DFT-r2SCAN run on AuBiSr₂ (P4/mmm) finished: unit-cell parameter a = 5.593 Å, unit-cell parameter c = 4.047 Å